We ran r2SCAN+rVV10 on the etch step *ReO2 + *O → ReO3(g) (the Re is an adatom, and takes O from the terrace) on Re(0001) with 3.8 O per nm² on its terrace (1.05 nm² cell) (remark: the open-shell product is less sure) and found that its ZPE correction to ΔEr to the separated products is -0.02 eV.
When the etch step HF(g) → F (on 1 Ti) + H (on 1 O), with the surface's Ti-O parted (HF splitting its H-F bond, starting over Ti and O) on bare TiO2 anatase (001) (in-plane supercell area: 1.28 nm2) is calculated with r2SCAN+rVV10 (remark: the surface is metastable, as it has a lower form), the change in zero-point energy from the separated reactants to the product is 0.11 eV.
When the reaction Cl* + SiH3* → SiH3Cl (ligand's removal by a reducing agent's fragment; following SiH3Cl → SiH3* + Cl*; the grafted Si is bonded to four Ta of the surface) on bare Ta(110) (1.23 nm² cell) is calculated with r2SCAN+rVV10, the ZPE correction to the reaction energy, with separated products as the final state is 0.08 eV.
When the reaction N-H* + N-Ta(NMe2)4* → (N)2Ta(NMe2)3* + HNMe2 (later ligand exchange; following N-H* + Ta(NMe2)5 → N-Ta(NMe2)4* + HNMe2; the grafted Ta is bonded to one NH of the surface) on NH2/NH-terminated β-Si3N4(0001) (6.0 and 6.0 nm⁻², respectively) (computational cell spanning 1.50 nm^2) is calculated with r2SCAN+rVV10 (remark: may be largely strain), the ZPE correction to the reaction energy, to the separated products is -0.04 eV.
When the reaction Zr-O + H2S → Zr-SH + H-O of one molecule with one Zr-O bond in amorphous ZrO2 (at one 2.13 Å bond picked as typical, with the attacked Zr bonded to 7 O, and the leaving O to 3 Zr at angles of 123° and 127° to the bond) is calculated with r2SCAN+rVV10 (remark: a learned potential made the glass; other bonds change too; the molecule splits at another bond first; the attacked bond doesn't fully break), the change in zero-point energy on reaction (from the free molecule and the empty glass) is 0.17 eV.
When the reaction Hf-O + HCl → Hf-Cl + H-O of one molecule with one Hf-O bond in glassy Hf2Si2O5N2 (at a typical Hf–O–Hf linkage of 132°, breaking bond 1.97 Å, target Hf bonded to 4 O and 2 N, leaving O to 2 Hf) is calculated with r2SCAN+rVV10 (remark: a learned potential made the glass; other bonds change too; the molecule falls apart with no barrier; the attacked bond doesn't fully break), the change in zero-point energy on reaction (from the free molecule and the empty glass) is 0.15 eV.
We ran r2SCAN+rVV10 on the etch step *RuBr + *Br → RuBr2(g) (the Ru is an adatom, and takes Br from the terrace) on Ru(10-10) with 1.1 Br per nm² on its terrace (0.92 nm² cell) (remark: its electronic state is in doubt; r2SCAN+rVV10's magnetism here may be an artefact; the open-shell product is less sure) and found that its ZPE correction to ΔEr to the separated products is -0.03 eV.
We ran r2SCAN+rVV10 on the reaction O-H* + ZnEt2 → O-ZnEt* + C2H6 (first ligand exchange) on OH/H2O-terminated GaN(0001) in a 3:1 ratio over all outermost Ga atoms (1.05 nm² simulation cell) (remark: other bonds change too; the polar slab has an unscreened field) and found that its change in the reaction energy on including ZPE, for separated reactants going to separated products is 0.02 eV.
When the reaction 2 As (top layer) → As2(g) + a dimer vacancy (desorption of a group V dimer) at the two atoms of one dimer (bare As and bare As) on adsorbate-free Si(001)-(2×1) strained biaxially by −3.0% in the surface plane (2.22 nm² simulation cell) is calculated with r2SCAN+rVV10, the ZPE correction to the reaction energy, with separated products as the final state is -0.10 eV.
When the reaction Si-O + H2S → Si-SH + H-O of one molecule with one Si-O bond in amorphous Si40O40N18C10H14 cell representing SiOCN with 11 at.% H (single representative site, bond length 1.66 Å, bond angle 120° at the leaving O, nearest neighbors 2 O, 1 N and 1 C for the attacked Si and 2 Si for the leaving O) is calculated with r2SCAN+rVV10 (remark: the glass is a bond-switching model; the attacked bond doesn't fully break), the change in zero-point energy on reaction (from the free molecule and the empty glass) is 0.15 eV.
We ran r2SCAN+rVV10 on the etch step (*C)3CH + Br(g) → (*C)3C• + HBr(g) (Br• taking H) on diamond(111) with H on all top C atoms, one apiece (in-plane supercell area: 0.88 nm2) (remark: without the halogen atom's spin-orbit coupling) and found that its zero-point correction to ΔEr, non-interacting reactants to non-interacting products is -0.18 eV.
When the etch step H(g) → H (on its neighbour Si), with the surface's Ge-Si parted (the first reaction of H• near the Ge-Si dimer bond of (*Si)2(*SiCl)GeCl) on Si0.5Ge0.5(100)-(2×1) with its dimer atoms each bearing one Cl (near the site: one Si atom starts bonded to Cl at 2.04, Ge at 2.38, Ge at 2.39, Ge at 2.46 Å, 1.22 nm² cell) is calculated with r2SCAN+rVV10 (remark: its electronic state is in doubt; one random arrangement of the alloy), the change in zero-point energy from the separated reactants to the product is 0.21 eV.